Relaxed structures from a DFT study of interstitial Na at the perfect screw dislocation in ZnTe (F-43m)

They can include metastable forms and reference structures, such as a clean host or a free molecule. Learned potentials proposed many of the starting structures, and made any amorphous part.

The defect in the dipole's cell (NaTe288Zn288, net moment 1 μB), relaxed in r2SCAN:
577
Lattice="22.9788 -21.1906 2.1604 22.2197 21.1906 -2.162 0 0 17.2967" pbc="T T T"
Zn 32.448 11.058 -1.032
Te 14.895 10.08 -0.856
Te 29.925 10.24 -0.81
Zn 14.911 7.432 -0.745
Zn 17.394 10.964 -0.681
Te 17.39 13.61 -0.667
Zn 27.393 14.6 -0.667
Te 19.932 6.577 -0.557
Te 27.434 6.677 -0.597
Te 22.413 10.14 -0.595
Zn 24.903 11.051 -0.63
Te 24.899 13.7 -0.574
Zn 19.878 14.515 -0.557
Zn 22.418 7.492 -0.527
Zn 19.956 3.929 -0.372
Zn 27.441 4.033 -0.412
Te 19.856 17.162 -0.407
Zn 22.333 18.081 -0.374
Te 24.971 3.107 -0.317
Te 22.243 20.725 -0.09
Te 22.6 -0.469 0.048
Zn 36.35 0.285 -0.012
Zn 25.053 0.47 0.025
Te 29.925 -0.449 0.052
Zn 17.651 0.375 0.058
Te 15.208 -0.555 0.152
Zn 22.703 -3.111 0.338
Zn 32.3 0.647 0.284
Te 6.11 3.156 0.338
Te 27.719 -3.957 0.448
Zn 30.218 -3.078 0.533
Zn 38.765 3.877 0.485
Zn 15.231 -3.17 0.558
Zn 8.56 4.102 0.64
Te 36.282 2.951 0.719
Te 8.598 6.724 0.766
Te 32.828 -7.493 0.872
Zn 12.746 -6.664 0.961
Te 12.741 -4.034 0.967
Zn 33.729 7.515 0.977
Te 11.119 10.144 1.033
Zn 11.131 7.495 1.134
Te 33.718 10.162 1.088
Te 10.224 -7.484 1.245
Zn 35.351 -6.678 1.179
Te 35.353 -4.05 1.187
Zn 31.147 4.177 1.333
Te 31.186 6.782 1.317
Zn 13.636 10.975 1.274
Te 13.689 2.945 1.415
Zn 28.665 11.096 1.387
Zn 7.663 -3.082 1.544
Te 16.166 6.53 1.456
Te 18.655 10.09 1.497
Te 26.172 10.194 1.523
Te 28.669 13.743 1.466
Zn 16.127 14.486 1.485
Zn 37.832 -3.179 1.607
Zn 16.175 3.869 1.641
Te 23.688 6.63 1.645
Zn 18.658 7.439 1.58
Zn 26.172 7.548 1.567
Zn 21.145 11 1.564
Te 21.141 13.649 1.601
Zn 23.629 14.559 1.604
Te 5.15 -3.938 1.665
Te 28.727 3.138 1.735
Te 21.237 3.058 1.826
Zn 23.71 3.985 1.824
Te 23.602 17.208 1.762
Te 37.848 -0.546 1.993
Te 7.422 -0.413 1.968
Zn 40.288 0.384 2.077
Zn 2.478 0.472 2.075
Te 18.907 -0.511 2.245
Te 26.283 -0.43 2.228
Zn 13.818 0.315 2.212
Zn 21.36 0.423 2.186
Zn 28.729 0.482 2.189
Zn 24.093 -17.201 2.446
Zn 9.684 0.696 2.443
Te 21.622 -18.131 2.455
Te 23.97 -3.985 2.525
Zn 18.968 -3.151 2.536
Zn 4.844 4.043 2.514
Te 24.067 -14.558 2.63
Zn 26.453 -3.068 2.568
Te 40.09 3.012 2.579
Zn 19.038 -13.746 2.703
Zn 26.551 -13.642 2.695
Zn 21.523 -10.188 2.721
Te 21.516 -7.542 2.693
Zn 24.004 -6.631 2.681
Te 16.493 -4.062 2.711
Te 16.544 -14.652 2.831
Te 19.032 -11.097 2.794
Te 26.55 -10.997 2.752
Te 29.045 -7.452 2.812
Zn 16.506 -6.699 2.822
Te 31.559 -3.93 2.778
Zn 32.143 0.769 2.833
Te 9.869 3.255 2.832
Zn 29.045 -10.097 2.888
Zn 35.049 3.96 2.944
Zn 14.015 -10.199 3.02
Zn 31.557 -6.582 2.982
Te 14.007 -7.559 3.087
Te 35.004 6.608 3.086
Zn 11.501 -3.087 3.162
Zn 34.084 -3.175 3.316
Te 34.295 -0.588 3.3
Zn 32.449 11.058 3.294
Te 36.609 -7.574 3.38
Te 11.642 -0.496 3.437
Te 12.395 6.58 3.353
Zn 8.962 -6.575 3.456
Te 32.456 3.329 3.479
Zn 12.442 3.928 3.465
Zn 29.919 7.589 3.524
Te 14.895 10.08 3.468
Te 29.931 10.227 3.527
Te 8.971 -3.918 3.633
Zn 14.911 7.432 3.579
Zn 17.394 10.965 3.642
Te 27.438 6.678 3.726
Te 22.412 10.142 3.729
Zn 24.903 11.051 3.695
Te 17.389 13.611 3.655
Zn 27.393 14.6 3.658
Te 39.095 -4.062 3.775
Te 19.931 6.578 3.766
Zn 22.418 7.494 3.794
Te 24.898 13.7 3.75
Zn 19.877 14.516 3.766
Zn 41.572 -3.151 3.929
Zn 3.867 -3.072 3.869
Te 17.481 3.002 3.867
Zn 27.455 4.036 3.868
Te 19.855 17.163 3.917
Te 24.984 3.109 4.005
Zn 19.956 3.931 3.951
Zn 22.333 18.082 3.95
Te 41.516 -0.508 4.226
Te 3.732 -0.426 4.198
Zn 36.58 0.311 4.23
Zn 6.168 0.541 4.187
Te 22.244 20.725 4.235
Te 30.15 -0.338 4.34
Zn 43.971 0.425 4.265
Te 22.611 -0.465 4.381
Zn 17.651 0.376 4.382
Zn 25.064 0.473 4.36
Te 15.208 -0.554 4.476
Te 25.359 -18.083 4.583
Zn 20.348 -17.25 4.653
Te 20.232 -4.026 4.711
Zn 22.709 -3.106 4.663
Te 6.109 3.156 4.663
Te 20.316 -14.604 4.84
Zn 22.803 -13.689 4.804
Te 27.764 -3.916 4.765
Zn 30.26 -2.99 4.825
Zn 38.824 3.893 4.808
Te 27.817 -14.51 4.858
Te 22.796 -11.043 4.878
Zn 25.286 -10.129 4.905
Te 25.285 -7.48 4.856
Zn 20.257 -6.67 4.853
Zn 27.781 -6.57 4.942
Zn 15.231 -3.17 4.882
Zn 15.296 -13.736 5.027
Zn 17.777 -10.216 4.974
Te 17.769 -7.573 4.973
Te 36.302 2.974 5.019
Zn 8.559 4.102 4.964
Zn 30.303 -13.606 5.063
Te 30.311 -10.969 5.075
Te 8.597 6.723 5.09
Te 15.276 -11.091 5.15
Te 32.826 -7.491 5.197
Zn 32.83 -10.14 5.311
Zn 12.747 -6.664 5.286
Te 12.741 -4.034 5.292
Zn 33.734 7.504 5.299
Te 11.118 10.143 5.358
Te 33.717 10.151 5.414
Zn 35.354 -6.693 5.516
Te 35.353 -4.062 5.527
Zn 11.13 7.494 5.459
Te 10.224 -7.485 5.572
Na 33.536 1.269 5.561
Zn 13.637 10.968 5.6
Te 13.688 2.945 5.739
Zn 31.155 4.086 5.741
Te 31.208 6.712 5.654
Zn 28.664 11.096 5.712
Te 16.164 6.531 5.78
Te 18.653 10.09 5.82
Te 26.171 10.19 5.847
Te 28.668 13.742 5.791
Zn 16.128 14.482 5.809
Zn 37.835 -3.173 5.935
Zn 7.662 -3.083 5.869
Zn 18.657 7.44 5.904
Zn 26.171 7.543 5.89
Zn 21.144 11 5.887
Te 21.139 13.649 5.925
Zn 23.628 14.56 5.928
Te 5.149 -3.938 5.99
Zn 16.173 3.869 5.965
Te 23.686 6.632 5.967
Te 21.239 3.059 6.148
Te 28.711 3.162 6.062
Zn 23.711 3.988 6.14
Te 23.601 17.209 6.087
Te 7.42 -0.414 6.293
Te 37.826 -0.546 6.369
Zn 40.274 0.376 6.424
Zn 2.479 0.473 6.399
Zn 28.817 0.538 6.438
Te 26.364 -0.418 6.535
Zn 13.816 0.315 6.536
Zn 21.358 0.424 6.51
Te 18.906 -0.511 6.569
Te 21.623 -18.129 6.779
Zn 24.094 -17.2 6.769
Te 23.988 -3.975 6.847
Zn 9.682 0.695 6.768
Zn 4.843 4.043 6.839
Zn 18.968 -3.152 6.86
Zn 26.475 -3.063 6.885
Te 40.091 3.006 6.915
Te 24.068 -14.557 6.954
Zn 19.047 -13.741 7.028
Zn 26.552 -13.64 7.018
Zn 21.529 -10.183 7.045
Te 21.524 -7.535 7.016
Zn 24.013 -6.624 7.003
Te 16.493 -4.063 7.036
Te 19.037 -11.093 7.119
Te 26.551 -10.995 7.076
Te 29.046 -7.447 7.135
Zn 16.506 -6.7 7.146
Te 31.551 -3.916 7.108
Te 16.549 -14.644 7.153
Zn 29.046 -10.094 7.211
Te 9.868 3.255 7.156
Zn 14.014 -10.204 7.346
Zn 31.557 -6.574 7.305
Zn 35.075 3.967 7.341
Te 14.005 -7.563 7.412
Te 34.998 6.599 7.418
Zn 11.5 -3.088 7.486
Zn 32.448 11.051 7.62
Te 36.611 -7.583 7.713
Zn 34.08 -3.234 7.671
Te 34.279 -0.622 7.735
Te 12.395 6.579 7.677
Zn 8.961 -6.576 7.781
Te 11.64 -0.497 7.761
Zn 12.442 3.927 7.789
Zn 29.923 7.574 7.841
Te 14.894 10.079 7.796
Te 29.932 10.213 7.845
Te 32.479 3.228 7.906
Zn 14.91 7.43 7.904
Te 8.971 -3.919 7.957
Zn 17.393 10.963 7.967
Zn 24.901 11.05 8.018
Te 17.389 13.608 7.981
Zn 27.392 14.599 7.982
Te 39.096 -4.067 8.098
Te 19.93 6.578 8.089
Te 27.437 6.677 8.051
Zn 22.416 7.493 8.118
Te 22.411 10.141 8.052
Te 24.898 13.699 8.073
Zn 19.876 14.515 8.092
Zn 3.866 -3.072 8.194
Te 17.48 3.001 8.189
Zn 27.439 4.038 8.217
Te 19.854 17.161 8.243
Zn 41.573 -3.153 8.255
Te 24.976 3.106 8.326
Zn 19.955 3.931 8.272
Zn 22.331 18.081 8.275
Te 3.73 -0.426 8.523
Zn 6.166 0.541 8.512
Zn 32.282 0.676 8.529
Te 41.52 -0.512 8.559
Zn 43.973 0.425 8.591
Te 22.241 20.724 8.563
Te 22.628 -0.464 8.691
Te 29.989 -0.421 8.741
Zn 36.531 0.333 8.657
Zn 17.647 0.375 8.704
Zn 25.09 0.469 8.658
Te 15.205 -0.556 8.8
Te 25.358 -18.083 8.908
Zn 20.348 -17.253 8.979
Te 20.235 -4.026 9.032
Zn 22.713 -3.107 8.983
Te 6.108 3.155 8.987
Zn 22.802 -13.692 9.128
Te 27.75 -3.936 9.097
Zn 38.796 3.884 9.144
Te 20.315 -14.607 9.166
Te 27.816 -14.51 9.182
Te 22.794 -11.046 9.203
Zn 25.284 -10.135 9.23
Te 25.279 -7.487 9.182
Zn 20.258 -6.671 9.175
Zn 15.229 -3.172 9.206
Zn 30.266 -3.088 9.216
Zn 17.776 -10.219 9.299
Te 17.768 -7.576 9.296
Zn 27.774 -6.588 9.27
Zn 8.558 4.101 9.288
Zn 15.301 -13.746 9.361
Zn 30.302 -13.606 9.387
Te 30.309 -10.969 9.399
Te 36.311 2.953 9.373
Te 8.596 6.723 9.414
Te 15.274 -11.099 9.475
Te 32.823 -7.492 9.521
Zn 32.828 -10.141 9.635
Zn 12.745 -6.667 9.61
Te 12.739 -4.037 9.616
Zn 33.729 7.496 9.645
Te 11.117 10.142 9.681
Te 33.714 10.144 9.739
Zn 11.129 7.494 9.783
Te 10.223 -7.491 9.896
Zn 35.353 -6.707 9.851
Te 35.354 -4.082 9.875
Zn 13.636 10.967 9.929
Te 31.197 6.709 9.979
Zn 28.665 11.089 10.032
Te 13.688 2.944 10.063
Zn 31.127 4.095 10.139
Te 16.165 6.529 10.104
Te 18.654 10.089 10.145
Te 28.668 13.737 10.113
Zn 16.13 14.478 10.136
Zn 7.662 -3.083 10.193
Zn 18.657 7.438 10.228
Zn 26.168 7.545 10.218
Te 26.17 10.19 10.17
Zn 21.144 10.999 10.212
Te 21.141 13.648 10.248
Te 5.149 -3.939 10.313
Zn 37.836 -3.181 10.259
Zn 16.174 3.867 10.289
Te 23.684 6.629 10.29
Zn 23.628 14.558 10.252
Te 28.689 3.143 10.399
Te 23.603 17.207 10.41
Te 21.234 3.057 10.469
Zn 23.706 3.984 10.466
Te 7.421 -0.414 10.616
Te 37.833 -0.568 10.724
Zn 2.476 0.473 10.725
Zn 21.361 0.421 10.82
Zn 40.269 0.373 10.753
Te 18.907 -0.513 10.886
Te 26.307 -0.432 10.875
Zn 13.816 0.313 10.86
Zn 28.742 0.522 10.859
Te 21.621 -18.131 11.106
Zn 24.092 -17.201 11.095
Zn 9.683 0.695 11.091
Te 23.977 -3.983 11.173
Zn 18.966 -3.153 11.181
Zn 26.462 -3.076 11.217
Te 40.086 3.003 11.244
Zn 4.842 4.042 11.163
Te 24.067 -14.558 11.279
Zn 26.551 -13.641 11.343
Te 21.518 -7.54 11.341
Zn 24.007 -6.631 11.329
Zn 19.044 -13.744 11.354
Te 19.034 -11.096 11.444
Te 26.551 -10.996 11.401
Zn 21.526 -10.187 11.369
Te 16.491 -4.066 11.358
Te 16.55 -14.649 11.484
Zn 29.046 -10.094 11.536
Te 29.049 -7.448 11.463
Zn 16.504 -6.703 11.47
Te 31.572 -3.921 11.457
Te 9.868 3.254 11.48
Zn 31.563 -6.579 11.636
Zn 14.011 -10.208 11.671
Te 14.003 -7.567 11.736
Zn 35.039 3.92 11.658
Te 34.993 6.575 11.746
Zn 11.499 -3.089 11.81
Te 34.254 -0.516 11.823
Zn 32.446 11.051 11.945
Te 36.611 -7.584 12.047
Zn 34.1 -3.111 11.991
Te 12.395 6.578 12.001
Zn 8.96 -6.578 12.105
Te 11.64 -0.498 12.086
Zn 12.442 3.927 12.113
Te 14.897 10.075 12.12
Te 32.465 3.24 12.237
Zn 14.912 7.427 12.229
Zn 29.92 7.574 12.173
Te 29.929 10.214 12.168
Te 8.97 -3.921 12.281
Zn 17.395 10.961 12.293
Zn 24.901 11.05 12.343
Te 17.393 13.606 12.307
Zn 27.391 14.601 12.302
Te 39.096 -4.075 12.426
Te 19.931 6.576 12.414
Te 27.432 6.677 12.375
Zn 22.416 7.491 12.443
Te 22.411 10.139 12.376
Te 24.898 13.699 12.397
Zn 19.879 14.513 12.416
Zn 3.866 -3.071 12.516
Te 17.48 2.999 12.514
Zn 41.568 -3.155 12.581
Zn 19.955 3.928 12.598
Zn 27.428 4.039 12.557
Te 19.858 17.159 12.565
Zn 22.334 18.079 12.599
Zn 32.262 0.69 12.723
Te 24.964 3.105 12.652
Te 3.734 -0.426 12.845
Zn 6.17 0.542 12.834
Te 41.513 -0.515 12.89
Zn 43.965 0.422 12.919
Te 22.251 20.723 12.881
Te 22.598 -0.471 13.018
Zn 36.424 0.334 12.99
Zn 17.651 0.373 13.025
Zn 25.047 0.468 12.996
Te 15.207 -0.557 13.122
Te 29.988 -0.426 13.071
Te 25.357 -18.083 13.232
Zn 20.34 -17.257 13.307
Zn 22.702 -3.112 13.308
Te 6.11 3.156 13.311
Te 20.226 -4.031 13.356
Te 27.742 -3.941 13.424
Te 20.313 -14.611 13.492
Te 27.816 -14.511 13.506
Zn 22.799 -13.695 13.453
Te 22.791 -11.049 13.527
Te 25.275 -7.492 13.507
Zn 20.251 -6.676 13.5
Zn 15.229 -3.172 13.529
Zn 30.256 -3.091 13.546
Zn 38.767 3.874 13.469
Zn 17.77 -10.224 13.623
Zn 25.282 -10.139 13.554
Te 17.763 -7.58 13.621
Zn 27.77 -6.592 13.596
Zn 8.559 4.102 13.612
Zn 15.286 -13.753 13.687
Zn 30.302 -13.607 13.712
Te 30.31 -10.97 13.723
Te 36.281 2.959 13.716
Te 8.597 6.723 13.738
Te 15.269 -11.105 13.8
Te 32.824 -7.493 13.848
Zn 12.744 -6.668 13.934
Te 12.74 -4.038 13.939
Zn 32.83 -10.141 13.959
Zn 33.72 7.494 13.965
Te 11.119 10.143 14.005
Zn 11.13 7.494 14.107
Te 33.713 10.144 14.062
Te 10.222 -7.491 14.219
Zn 35.343 -6.67 14.167
Te 35.337 -4.039 14.189
Zn 13.636 10.973 14.247
Te 31.191 6.714 14.308
Zn 28.66 11.101 14.35
Te 13.689 2.944 14.388
Zn 31.157 4.086 14.447
Te 16.166 6.528 14.43
Te 28.667 13.746 14.434
Zn 7.662 -3.082 14.516
Zn 26.167 7.544 14.544
Te 18.655 10.088 14.471
Te 26.169 10.191 14.494
Zn 21.146 10.998 14.537
Zn 16.13 14.485 14.457
Te 5.149 -3.937 14.636
Zn 37.826 -3.175 14.577
Zn 16.176 3.867 14.614
Te 23.683 6.629 14.616
Zn 18.659 7.437 14.554
Te 21.142 13.647 14.574
Zn 23.629 14.559 14.577
Te 28.693 3.156 14.72
Te 23.603 17.208 14.735
Te 21.233 3.056 14.797
Zn 23.705 3.984 14.797
Te 7.422 -0.413 14.94
Te 37.788 -0.567 15.033
Zn 2.484 0.473 15.047
Zn 40.23 0.371 15.07
Te 18.9 -0.514 15.214
Te 26.29 -0.432 15.19
Zn 13.819 0.314 15.184
Zn 21.352 0.421 15.153
Zn 28.724 0.538 15.159
Te 21.619 -18.133 15.431
Zn 24.091 -17.204 15.42
Zn 9.684 0.696 15.415
Te 23.967 -3.987 15.496
Zn 18.964 -3.155 15.507
Zn 26.45 -3.074 15.54
Zn 4.844 4.043 15.487
Te 24.066 -14.56 15.603
Te 40.078 3.002 15.564
Zn 19.036 -13.749 15.678
Zn 26.55 -13.643 15.667
Te 26.55 -10.999 15.725
Zn 21.521 -10.191 15.693
Te 21.513 -7.543 15.664
Zn 24.001 -6.634 15.652
Te 16.489 -4.066 15.683
Te 16.543 -14.655 15.808
Te 19.03 -11.1 15.768
Te 29.046 -7.452 15.787
Zn 16.502 -6.703 15.794
Te 31.573 -3.923 15.776
Te 9.869 3.255 15.804
Zn 29.045 -10.097 15.86
Zn 14.009 -10.208 15.996
Zn 31.56 -6.575 15.959
Zn 34.961 3.921 16
Te 14.002 -7.567 16.06
Zn 11.501 -3.088 16.133
Te 34.987 6.579 16.07
Te 34.128 -0.456 16.169
Zn 34.097 -3.046 16.308
Te 12.396 6.579 16.325
Te 36.612 -7.577 16.353
Zn 8.961 -6.575 16.427
Te 11.643 -0.497 16.409
Zn 12.443 3.928 16.437
Te 32.436 3.167 16.543
Zn 29.909 7.608 16.476
Te 8.971 -3.918 16.604
Te 39.098 -4.067 16.744
Zn 3.867 -3.072 16.842
Te 17.481 3 16.84
Zn 41.572 -3.155 16.901
Te 41.526 -0.511 17.187
Te 3.733 -0.426 17.171
Zn 43.977 0.425 17.232
Zn 6.169 0.541 17.16
Te 25.359 -18.083 17.556
Zn 20.334 -17.261 17.629
Te 20.226 -4.03 17.682
Te 20.31 -14.614 17.814
Te 27.817 -14.51 17.831
Zn 22.796 -13.698 17.776
Te 25.267 -7.499 17.83
Zn 20.252 -6.674 17.825
Te 22.787 -11.053 17.851
Zn 17.769 -10.223 17.947
Zn 25.278 -10.144 17.877
Te 17.764 -7.579 17.945
Zn 27.76 -6.602 17.917
Zn 15.279 -13.755 18.008
Zn 30.303 -13.605 18.036
Te 30.311 -10.969 18.048
Te 15.269 -11.104 18.124
Zn 32.831 -10.14 18.283
